Compound & Space group & System & Theory & Remark & Result \\
\hline
orthorhombic LaZrCu(001) slab & No. 63 & 7.4 Å film & r²SCAN+D3(BJ) & - & surface energy 1.50 J/m2 \\
monoclinic YInCu$_{2}$Sn$_{2}$S$_{6}$ & No. 5 & - & r2SCAN & - & energy of formation -0.84 eV/atom \\
orthorhombic FeIrB & No. 43 & - & MACE-MPA-0 (machine-learned potential) & - & volume 11.8 Å³/atom \\
cubic HfCo$_{4}$Ag & No. 216 & Cu$_{Ag}$ defect, 1 in 4 & r2SCAN & - & density of states within about 0.4 eV of the Fermi level 0.920 states/eV per atom; spin polarisation near the Fermi level -56.01 %; net spin moment of the cell 23.52 μB; largest spin moment on one atom 1.773 μB \\
monoclinic Ta$_{2}$Nb$_{3}$Fe & No. 8 & - & HSE06 & - & energy of formation 0.07 eV/atom \\
tetragonal Ga$_{3}$NP$_{2}$(100) slab & No. 119 & 7.3 Å film & SCAN+rVV10 & - & calculated smallest direct gap 0.686 eV \\
monoclinic Cd$_{2}$ZnSeSTe & No. 8 & - & r2SCAN & doubtful: the gap is so narrow that the bands may be inverted & hole mass (harmonic mean over directions) 0.211 m_e \\
tetragonal VRh$_{4}$Pt$_{4}$(110) slab & No. 139 & 5.8 Å film & HSE06 & doubtful: it includes the strain energy of another functional's geometry & surface energy 2.12 J/m2 \\
orthorhombic NbW$_{3}$Mo$_{2}$(001) slab & No. 74 & 9.0 Å film & optB88-vdW & - & work function 4.83 eV \\
hexagonal Ni$_{3}$In(0001) slab & No. 194 & 10.4 Å film & r2SCAN & - & density of states within about 0.2 eV of the Fermi level 0.895 states/eV per atom; spin polarisation near the Fermi level -59.12 %; largest spin moment on one atom 0.530 μB \\
orthorhombic SrNi$_{2}$ZnF$_{8}$ & No. 65 & - & WC & doubtful & mean electron mass 5.46 m_e \\
cubic PdCuAl$_{2}$ & No. 225 & Au$_{Pd}$ defect, 1 in 8 & MACE-MPA-0 (machine-learned potential) & - & substitution energy 1.27 eV \\
orthorhombic Ti$_{5}$WGe$_{2}$Si$_{2}$(010) slab & No. 65 & 8.7 Å film & r2SCAN & - & surface energy 1.31 J/m2 \\
monoclinic MnPdTe$_{4}$ & No. 12 & - & MACE-MPA-0 (machine-learned potential) & - & lowest optical phonon at the zone centre (negative if imaginary) 51.74 cm⁻¹ \\
monoclinic MgB$_{7}$ & No. 12 & Pb$_{B}$ defect (site 2 of 5), 1 in 56 & r²SCAN+SOC & - & substitution energy 7.10 eV \\
tetragonal MnNiN$_{2}$(110) slab & No. 122 & 9.0 Å film & MS-PBEl & - & density of states within about 0.2 eV of the Fermi level 0.627 states/eV per atom \\
monoclinic Mg$_{2}$PtAg$_{3}$O$_{6}$(100) slab & No. 12 & 7.6 Å film & r2SCAN & - & density of states within about 0.2 eV of the Fermi level 0.426 states/eV per atom \\
monoclinic Y$_{2}$Al$_{3}$Si$_{2}$ & No. 12 & - & HSE06 & - & calculated band gap 0.00 eV \\
monoclinic In$_{3}$AsSb$_{2}$ & No. 8 & - & r2SCAN & - & density of states within about 0.4 eV of the Fermi level 0.356 states/eV per atom \\
cubic MgZrIrAl(110) slab & No. 216 & 4.5 Å film & HSE06 & - & calculated band gap 0.27 eV \\
triclinic Sr$_{2}$CaPt$_{6}$PdB$_{2}$ & No. 2 & V$_{Pt}^{0}$ defect, 36-atom cell, from the pure elements & PET-MAD-S 1.6 (machine-learned potential) & - & defect formation energy 2.29 eV \\
Ga2PSb & Cm & (010) surface, 8.2 Å film & MACE-MPA-0+D3(BJ) (machine-learned potential) & - & surface energy 0.73 J/m2 \\
tetragonal Ca$_{2}$Pd$_{2}$Bi(100) slab & No. 127 & 11.6 Å film & optB86b-vdW & doubtful & density of states within about 0.2 eV of the Fermi level 0.437 states/eV per atom \\
monoclinic CdPbAsP & No. 9 & - & r2SCAN & - & lattice constant a 8.650 Å; lattice constant b 8.654 Å; lattice constant c 7.448 Å; density 6.202 g/cm³; mean distance to the nearest neighbour 2.608 Å; β of the conventional cell 125.2 ° \\